{"compound": "surface-fluorinated (-111)-oriented monoclinic HfO2 (fluorine areal density 18.3 nm⁻²)", "system": "C atom (bonded to N and 3 C; one of 2 alike) of intact adsorbed SiH2(NHtBu)2, coverage 0.76 per nm²", "method": "r2SCAN ΔSCF on r2SCAN+rVV10 geometries", "remark": "not checked against measurements; the surface is metastable, as it has a lower form; a bond of the surface opens", "core-level C 1s binding-energy shift (relative to C bonded to N and 3 C in gaseous SiH2(NHtBu)2) [eV]": 0.02, "initial-state part of the C 1s shift (relative to C bonded to N and 3 C in gaseous SiH2(NHtBu)2) [eV]": 0.85, "final-state (screening) part of the C 1s shift (relative to C bonded to N and 3 C in gaseous SiH2(NHtBu)2) [eV]": -0.83}
{"compound": "bare Mo(110)", "system": "C atom (in CH3Zn; bonded to 3 H and Zn) of reacted ZnMe2 (split into CH3Zn (on Mo) and CH3 (on Mo)), coverage 0.89 per nm²", "method": "PBEsol ΔSCF on r2SCAN+rVV10 geometries", "remark": "not checked against measurements; other products may be lower; a charge-transfer final state, so the main line may lie higher", "ΔBE C 1s + φ (ref. C bonded to 3 H and Zn in gaseous ZnMe2, φ of the adsorbate-free surface) [eV]": -1.93}
{"compound": "pristine Cu(111)", "system": "C atom (in CH3; bonded to 3 H, and to 3 Cu of the surface) of the adsorbed product of the step AlMe2(OiPr) → AlMe(OiPr)* + Me*, coverage 1.14 per nm²", "method": "PBEsol ΔSCF on r2SCAN+rVV10 geometries", "remark": "not checked against measurements; the product may have lower forms", "C 1s core-level shift vs. C bonded to 3 H and Al in gaseous AlMe2(OiPr) (adsorbate-free surface work function added) [eV]": -0.94}
{"compound": "Ir(111), with a quarter layer of O in fcc hollows (2×2)", "system": "C atom (bonded to 3 H and C; one of 2 alike) of intact adsorbed acetylacetone (enol), coverage 0.98 per nm²", "method": "PBEsol ΔSCF on r2SCAN+rVV10 geometries", "remark": "not checked against measurements; a bond of the surface opens", "core-level C 1s binding-energy shift (relative to C bonded to 3 H and C in gaseous Hacac, a mean over 2 such atoms, after adding the adsorbate-free surface's work function) [eV]": -1.10}
{"compound": "hydroxylated α-cristobalite SiO2(101) (single silanols, 4.9 OH/nm²)", "system": "C atom (in C7H11Ru; bonded to H, 2 C and Ru) of the adsorbed product of the step O-H* + Ru(EtCp)(dmpd) → O-Ru(dmpd)* + EtCpH (dmpd = 2,4-dimethylpentadienyl), coverage 0.61 per nm²", "method": "PBEsol ΔSCF on r2SCAN+rVV10 geometries", "remark": "not checked against measurements; the product may have lower forms", "core-level C 1s binding-energy shift (relative to C bonded to H, 2 C and Ru in gaseous Ru(EtCp)(dmpd), C-C 1.43 Å, C-Ru 2.22 Å) [eV]": 0.72}
{"compound": "hydroxylated wurtzite ZnO(0001) (5.6 bridging OH/nm²)", "system": "C atom (in C4H10In; bonded to 3 H and C; one of 2 alike) of the adsorbed product of the step O-H* + InEt3 → O-InEt2* + C2H6, coverage 0.92 per nm²", "method": "PBEsol ΔSCF on r2SCAN+rVV10 geometries", "remark": "not checked against measurements; the slab has an unscreened polarization field; the product may have lower forms", "core-level C 1s binding-energy shift (relative to C bonded to 3 H and C in gaseous InEt3) [eV]": -2.17}
{"compound": "W(110), with half a layer of O in threefold hollows (2×1)", "system": "C atom (in C2H5; bonded to 3 H and C) of the adsorbed product of the step ZnEt2 → ZnEt* + Et*, coverage 0.88 per nm²", "method": "RPBE ΔSCF on r2SCAN+rVV10 geometries", "remark": "not checked against measurements; the product may have lower forms", "C 1s CLS (reference: C bonded to 3 H and C in gas-phase Et2Zn, work function φ of the adsorbate-free surface added) [eV]": -1.26}
{"compound": "AlN(10-10), with one NH2 on each top Al and one H on each top N", "system": "C atom (bonded to 3 H and Ga; C-Ga 1.98 Å) of intact adsorbed GaMe3, coverage 1.08 per nm²", "method": "PBEsol ΔSCF on r2SCAN+rVV10 geometries", "remark": "not checked against measurements", "C 1s binding energy shift with respect to C bound to 3 H and one Ga in gaseous trimethylgallium [eV]": -2.24}
{"compound": "β-Si3N4(0001) with 6.0 NH2 and 6.0 NH per nm²", "system": "C atom (in a molecule with no bond to the surface; bonded to H, C and 2 Co) of intact adsorbed dicobalt hexacarbonyl tert-butylacetylene, coverage 0.67 per nm²", "method": "r2SCAN ΔSCF on r2SCAN+rVV10 geometries", "remark": "not checked against measurements; less sure, as electrons probably drifted into a level that the hole pulls down", "core-level C 1s binding-energy shift (relative to C bonded to H, C and 2 Co in gaseous CCTBA) [eV]": -1.14, "final-state (screening) part of the C 1s shift (relative to C bonded to H, C and 2 Co in gaseous CCTBA) [eV]": -0.80}
{"compound": "diamond-cubic Ge", "space_group": "Fd-3m", "system": "C on Ge's site next to In on Ge's site, at the measured lattice, charge -1, atom: C with 3 Ge at 2.05 to 2.06 Å and 1 In at 2.27 Å, part of the defect", "method": "PBEsol ΔSCF on r2SCAN geometries", "remark": "such values missed their lab check; one k-point can split like atoms by about 0.3 eV; less sure, as charge may have moved towards the hole", "C 1s XPS chemical shift vs. C on the Ge site (q = 0) [eV]": -0.65}
{"compound": "hydroxylated monoclinic ZrO2(-111), with 4.5 bridging OH per nm²", "system": "C atom (bonded to 2 H, O and C; one of 3 alike) of intact adsorbed (3-aminopropyl)triethoxysilane, coverage 0.75 per nm²", "method": "HSE06 ΔSCF on r2SCAN+rVV10 geometries", "remark": "not checked against measurements; a bond of the surface opens", "core-level C 1s binding-energy shift (relative to C bonded to 2 H, O and C in gaseous APTES) [eV]": -0.20}
{"compound": "a-Al2O3 (7.2 OH/nm²)", "system": "C atom (in C2H5Zn; bonded to 2 H, C and Zn) of the adsorbed product of the step O-H* + ZnEt2 → O-ZnEt* + C2H6, coverage 0.90 per nm²", "method": "PBEsol ΔSCF on r2SCAN+rVV10 geometries", "remark": "not checked against measurements; one small patch, and a learned potential made the glass; the surface is metastable, as it has a lower form; the product may have lower forms", "CLS of C 1s relative to C bonded to 2 H, C and Zn in diethylzinc vapour [eV]": -0.13}
{"compound": "(2×2)-O/Ru(0001) (0.25 ML, hcp hollow)", "system": "C atom (bonded to 3 H and C, and to Ru of the surface) of intact adsorbed Mo(NtBu)2(NMe2)2, coverage 0.57 per nm²", "method": "r2SCAN ΔSCF on r2SCAN+rVV10 geometries", "remark": "not checked against measurements", "core-level C 1s binding-energy shift (relative to C bonded to 3 H and C in gaseous Mo(NtBu)2(NMe2)2, after adding the adsorbate-free surface's work function) [eV]": -0.42, "initial-state part of the C 1s shift (relative to C bonded to 3 H and C in gaseous Mo(NtBu)2(NMe2)2, after adding the adsorbate-free surface's work function) [eV]": 1.94, "final-state (screening) part of the C 1s shift (relative to C bonded to 3 H and C in gaseous Mo(NtBu)2(NMe2)2, after adding the adsorbate-free surface's work function) [eV]": -2.36}
{"compound": "clean RuAl(110)", "system": "C atom (bonded to H and 2 C, and to Ru of the surface; one of 3 alike) of intact adsorbed Pt(MeCp)Me3, coverage 1.00 per nm²", "method": "PBEsol ΔSCF on r2SCAN+rVV10 geometries", "remark": "not checked against measurements; partly dissociated, with a bond stretched by over 18%; at best metastable, as a reacted form is lower", "core-level C 1s binding-energy shift (relative to C bonded to H, 2 C and Pt in gaseous Pt(MeCp)Me3, a mean over 3 such atoms, after adding the adsorbate-free surface's work function) [eV]": -1.48}
{"compound": "(2×1)-reconstructed Si(100) surface with each dimer atom capped by one Cl", "system": "C atom (in C4H11N; bonded to 3 H and C; one of 3 alike) of reacted tBuNH2 (bonded to the surface, from which Cl came loose), coverage 0.85 per nm²", "method": "PBEsol ΔSCF on r2SCAN+rVV10 geometries", "remark": "not checked against measurements; other products may be lower", "core-level C 1s binding-energy shift (relative to C bonded to 3 H and C in gaseous tBuNH2) [eV]": -0.15}
{"compound": "diamond (carbon)", "system": "Be–Ge defect pair (Be(C)–Ge(C)), charge 0, atom: C with 3 C at 1.51 to 1.53 Å and 1 Ge at 1.84 Å, 1.8 Å from the defect", "method": "PBEsol ΔSCF on r2SCAN geometries", "remark": "such values missed their lab check; one k-point can split like atoms by about 0.3 eV", "C 1s BE shift vs. pristine crystal [eV]": -1.19}
{"compound": "clean MgO(100)", "system": "C atom (bonded to 3 H and N; one of 6 alike) of intact adsorbed ZrCp(NMe2)3, coverage 0.71 per nm²", "method": "HSE06 ΔSCF on r2SCAN+rVV10 geometries", "remark": "not checked against measurements; a bond of the surface opens", "C 1s binding energy shift with respect to C bound to 3 H and one N in gas-phase CpZr(NMe2)3 [eV]": -0.78}